Computed values

| Crystal | Symmetry | System | Method | Remark | Result |
|---|---|---|---|---|---|
| 4H-SiC | P63mc | Al on Si's site next to interstitial C, in its lowest form at each charge | r²SCAN | not checked against measurements | lowest principal elastic dipole moment at charge +1 and EF = Ev (positive sign: defect expands the lattice) 14.5 eV; middle of the three eigenvalues of the elastic dipole P, charge state q = +1, Fermi level pinned at the VBM, P > 0 for expansion 18.2 eV; largest principal value of the elastic dipole tensor in charge state +1 with the Fermi level at the VBM (positive for lattice expansion) 27.2 eV |
| monoclinic HfO2 | No. 14 | Nb–vacancy complex (NbHf–VHf), lowest-energy configuration for each charge state | r²SCAN | not checked against measurements | lowest principal elastic dipole moment at charge -3 and EF = Ev (positive sign: defect expands the lattice) -0.2 eV; middle of the three eigenvalues of the elastic dipole P, charge state q = -3, Fermi level pinned at the VBM, P > 0 for expansion 0.8 eV; largest principal value of the elastic dipole tensor in charge state -3 with the Fermi level at the VBM (positive for lattice expansion) 14.7 eV |
| wurtzite GaN | - | Sc–vacancy complex (ScGa–VGa), lowest-energy configuration for each charge state | DD-r2SCAN | not checked against measurements | lowest principal elastic dipole moment at charge -1 and EF = Ev (positive sign: defect expands the lattice) 6.7 eV; middle of the three eigenvalues of the elastic dipole P, charge state q = -1, Fermi level pinned at the VBM, P > 0 for expansion 12.0 eV; largest principal value of the elastic dipole tensor in charge state -1 with the Fermi level at the VBM (positive for lattice expansion) 13.3 eV |
| α-quartz SiO2 | No. 154 | P–vacancy complex (PSi–VSi), lowest-energy configuration for each charge state | r²SCAN | depends on the cell's size; the supercell may bias an open shell's anisotropy; not checked against measurements | lowest principal elastic dipole moment at charge +1 and EF = Ev (positive sign: defect expands the lattice) -26.1 eV; middle of the three eigenvalues of the elastic dipole P, charge state q = +1, Fermi level pinned at the VBM, P > 0 for expansion 2.3 eV; largest principal value of the elastic dipole tensor in charge state +1 with the Fermi level at the VBM (positive for lattice expansion) 14.1 eV |
| beta-Ga2O3 | No. 12 | S–O complex (S_{O}–O_{i}), lowest-energy configuration for each charge state | r²SCAN | the pair may not be bound; not checked against measurements | lowest principal elastic dipole moment at charge -2 and EF = Ev (positive sign: defect expands the lattice) 31.9 eV; middle of the three eigenvalues of the elastic dipole P, charge state q = -2, Fermi level pinned at the VBM, P > 0 for expansion 36.7 eV; largest principal value of the elastic dipole tensor in charge state -2 with the Fermi level at the VBM (positive for lattice expansion) 40.0 eV |
| alpha-Al2O3 | No. 167 | C–Ga complex (CAl–GaAl), lowest-energy configuration for each charge state | HSE06 | not checked against measurements | lowest principal elastic dipole moment at charge +1 and EF = Ev (positive sign: defect expands the lattice) 1.4 eV; middle of the three eigenvalues of the elastic dipole P, charge state q = +1, Fermi level pinned at the VBM, P > 0 for expansion 2.2 eV; largest principal value of the elastic dipole tensor in charge state +1 with the Fermi level at the VBM (positive for lattice expansion) 19.9 eV |